First-principles data

Mo4 S3 Se4 Te1 in Cm, monoclinic by PET-MAD-S 1.6+D3(BJ) (machine-learned potential) → formation enthalpy -0.8 eV atom⁻¹
Al1 Lu1 Se8 Ta2 in Cm, monoclinic by PBEsol → formation enthalpy -0.8 eV atom⁻¹
Cs2PbGeBr6 in Fm-3m by r2SCAN → formation enthalpy -1.5 eV atom⁻¹
As1 B1 Bi1 Ga1 in R3m, rhombohedral by PET-OMat-S (machine-learned potential) (remark: doubtful: it includes the strain energy of another functional's geometry) → formation enthalpy 0.2 eV atom⁻¹
cubic strontium stannate in Pm-3m, cubic by PBE → formation enthalpy -2.1 eV atom⁻¹
Ag1 In1 O3 in R3m, rhombohedral by PBEsol → formation enthalpy -0.8 eV atom⁻¹
Co2 Fe2 Ni1 Pt1 in P4mm, tetragonal by PBE → formation enthalpy -0.1 eV atom⁻¹
B1 C2 Nb1 in P63mc, hexagonal by RPBE → formation enthalpy 0.5 eV atom⁻¹
LaScAl2O6 in P4/nbm by MACE-MPA-0 (machine-learned potential) → formation enthalpy -3.3 eV atom⁻¹
Hf3Ta2 in P3m1 by rSCAN (remark: doubtful: it includes the strain energy of another functional's geometry) → formation enthalpy 0.2 eV atom⁻¹
RbAu3S2 in C2/m by PBE → formation enthalpy -0.3 eV atom⁻¹
I1 Rb1 Se4 in F-43m, cubic by PBE → formation enthalpy 0.1 eV atom⁻¹
C6 Hf1 Si5 in P3m1, trigonal by PET-OMAD-S (machine-learned potential) → formation enthalpy -0.2 eV atom⁻¹
Lu2 Nb1 O8 Ta1 in P2, monoclinic by PBE → formation enthalpy -3.2 eV atom⁻¹
C2 Hf1 Si1 in P3m1, trigonal by rSCAN (remark: doubtful: it includes the strain energy of another functional's geometry) → formation enthalpy -0.2 eV atom⁻¹
Al3 As4 Ga3 P2 in Cm, monoclinic by PET-OMat-S (machine-learned potential) → formation enthalpy -0.4 eV atom⁻¹
B1 In1 N2 in P3m1, trigonal by PBE → formation enthalpy 0.2 eV atom⁻¹
Co2 Hf1 Ni1 Si4 in Pm, monoclinic by LAK (remark: doubtful: it includes the strain energy of another functional's geometry) → formation enthalpy -0.2 eV atom⁻¹
Co1 Fe2 Mn1 in P4/mmm, tetragonal by MACE-MPA-0 (machine-learned potential) → formation enthalpy 0.1 eV atom⁻¹
C2 Hf3 N4 Nb3 in Cm, monoclinic by optB88-vdW → formation enthalpy -1.5 eV atom⁻¹
ordered GaP0.2As0.8 in R3m, rhombohedral by r²SCAN+D3(BJ) (remark: doubtful: it includes the strain energy of another functional's geometry) → formation enthalpy -0.5 eV atom⁻¹
B1 Co1 Pd1 in Ima2, orthorhombic by PET-OMat-S (machine-learned potential) → formation enthalpy 0.0 eV atom⁻¹
Sn5Bi3 in R3m by LDA → formation enthalpy 0.0 eV atom⁻¹
C1 Fe1 Mn2 Sn1 in P4/mmm, tetragonal by PBEsol (remark: doubtful: it includes the strain energy of another functional's geometry) → formation enthalpy -0.1 eV atom⁻¹
Ag1 S1 Te1 Y1 in Pmm2, orthorhombic by SCAN → formation enthalpy -1.2 eV atom⁻¹
Br3 Cs1 Hf1 in P63/mmc, hexagonal by PBEsol → formation enthalpy -1.5 eV atom⁻¹
TiHf2NbS8 in Cmm2 by rSCAN (remark: doubtful: it includes the strain energy of another functional's geometry) → formation enthalpy -1.4 eV atom⁻¹
ordered InTe0.5Se0.5, ultrathin sheet by PBEsol → formation enthalpy -0.4 eV atom⁻¹
IrZrP2 in P4/nmm by SevenNet-0 (machine-learned potential) → formation enthalpy -0.9 eV atom⁻¹
Au1 Ca1 La1 Si3 in Amm2, orthorhombic by PBEsol (remark: doubtful: it includes the strain energy of another functional's geometry) → formation enthalpy -0.7 eV atom⁻¹
Al3 B5 Sb8 in Imm2, orthorhombic by rev-vdW-DF2 → formation enthalpy 0.6 eV atom⁻¹
Mo2Ga in P63/mmc by PET-MAD-S 1.6 (machine-learned potential) → formation enthalpy 0.1 eV atom⁻¹